Formula & Symmetry & System & Theory & Density of states within about 0.4 eV of the Fermi level [states/eV per atom] & Spin polarisation near the Fermi level [%] & Net spin moment of the cell [μB] & Largest spin moment on one atom [μB] \\
\hline
HfCoPtIn & R3m & neutral Co vacancy, 32-atom cell & HSE06 hybrid DFT & 0.198 & 20.43 & 1.189 & 1.881 \\